Calculated properties

At the HSEsol level, Mg₂V₂O₇ in C2/m shows a computed minimum direct energy gap of 4.304 eV.
At the AM05 level, BeCd₂Te₃ in P3m1 shows a computed minimum direct energy gap of 1.024 eV.
According to LDA (VWN), InGaP₂ in Cmmm (at 6 GPa) (remark: doubtful: the result may owe much to the strain of another method's geometry) has a computed minimum direct energy gap of 0.935 eV. Experimentally, Ga0.5In0.5P (alloy, F-43m) at ambient pressure has a band gap of 1.85 eV (direct).
At the DD-RSH-CAM level, rhombohedral BiAlO3 in R3c (+1.6% biaxial strain in the (11-20) plane) shows a computed minimum direct energy gap of 5.151 eV.
According to DFT (PBEsol), MgSO4 in I41/amd has a computed minimum direct energy gap of 5.754 eV.
According to rev-vdW-DF2, HfSn₂C₃ in P3m1 has a computed minimum direct energy gap of 1.459 eV.
At the r2SCAN meta-GGA level, wurtzite BeS in P6₃mc (-0.75% biaxial strain in the (11-20) plane) shows a computed minimum direct energy gap of 5.611 eV.
At the vdW-DF-C09 level, Sr₂Ag₂AsPO₈ in Amm2 (-2% uniaxial strain along [010]) shows a computed minimum direct energy gap of 2.267 eV.